Computed values

HfZrO<sub>4</sub> (HZO) in Pc, complex of substitutional Al on the Hf site and substitutional Al on the Zr site, polar orthorhombic phase, Hf and Zr in alternate (001) planes, charge -1, spin 1/2, about C1 symmetry, nucleus: O with 2 Hf at 2.00 to 2.19 Å and 1 Zr at 2.14 Å, 2.69 Å from the atom with the most spin
functional: DFT-HSE06
remark: this charge is never the stable one
smallest-magnitude principal value of the ¹⁷O hyperfine tensor: -1.13 MHz
¹⁷O principal hyperfine coupling constant (middle by magnitude): -1.29 MHz
largest-magnitude principal value of the ¹⁷O hyperfine tensor: -27.2 MHz
core-polarisation term of the isotropic ¹⁷O HFCC: 7.13 MHz

baddeleyite-type hafnium oxide, complex of substitutional In on the Hf site and substitutional S on the O site, charge 0, spin 1/2, on the O site with 3 Hf at a mean 2.08 Å, about C1 symmetry, nucleus: O with 3 Hf at 2.08 to 2.14 Å, 2.99 Å from the atom with the most spin
functional: DFT-HSE06
remark: this charge is never the stable one
smallest-magnitude principal value of the ¹⁷O hyperfine tensor: -2.90 MHz
¹⁷O principal hyperfine coupling constant (middle by magnitude): -2.92 MHz
largest-magnitude principal value of the ¹⁷O hyperfine tensor: -15.3 MHz
core-polarisation term of the isotropic ¹⁷O HFCC: 3.25 MHz

α-Al2O3 in R-3c, La on Al's site next to interstitial Cu, charge 0, spin 1/2, about C1 symmetry, nucleus: O with 3 Al at 1.77 to 1.87 Å and 1 La at 2.18 Å, 2.38 Å from the atom with the most spin
functional: DFT-HSE06
remark: this charge is never the stable one
smallest-magnitude principal value of the ¹⁷O hyperfine tensor: -86.2 MHz
¹⁷O principal hyperfine coupling constant (middle by magnitude): -86.8 MHz
largest-magnitude principal value of the ¹⁷O hyperfine tensor: -118 MHz
core-polarisation term of the isotropic ¹⁷O HFCC: 7.00 MHz

β-gallium oxide in C2/m, complex of substitutional In on the Ga site and substitutional Mg on the Ga site, charge 0, spin 1/2, on the Ga site with 6 O at a mean 2.00 Å and the Ga site with 6 O at a mean 2.00 Å, about C1 symmetry, nucleus: O with 2 Ga at 1.91 to 2.09 Å and 1 Mg at 2.13 Å, with the most spin
functional: DFT-HSE06
smallest-magnitude principal value of the ¹⁷O hyperfine tensor: 75.4 MHz
¹⁷O principal hyperfine coupling constant (middle by magnitude): 77.8 MHz
largest-magnitude principal value of the ¹⁷O hyperfine tensor: -310 MHz
core-polarisation term of the isotropic ¹⁷O HFCC: 110 MHz

alpha-quartz silica, complex of substitutional S on the O site and an O self-interstitial, charge -1, spin 1/2, about C1 symmetry, nucleus: O with 2 Si at 1.59 to 1.77 Å, part of the defect, 2.4 Å from the atom with the most spin
functional: DFT-HSE06
remark: this charge is never the stable one
smallest-magnitude principal value of the ¹⁷O hyperfine tensor: -8.17 MHz
¹⁷O principal hyperfine coupling constant (middle by magnitude): -8.44 MHz
largest-magnitude principal value of the ¹⁷O hyperfine tensor: -105 MHz
core-polarisation term of the isotropic ¹⁷O HFCC: 27.2 MHz

monoclinic zirconia, substitutional Ru on the Zr site, charge +1, spin 3/2, about C1 symmetry, nucleus: O with 1 Ru at 2.04 Å and 3 Zr at 2.19 to 2.34 Å, 2.04 Å from the atom with the most spin
functional: DFT-HSE06
smallest-magnitude principal value of the ¹⁷O hyperfine tensor: 1.68 MHz
¹⁷O principal hyperfine coupling constant (middle by magnitude): -5.14 MHz
largest-magnitude principal value of the ¹⁷O hyperfine tensor: -8.90 MHz
core-polarisation term of the isotropic ¹⁷O HFCC: 3.15 MHz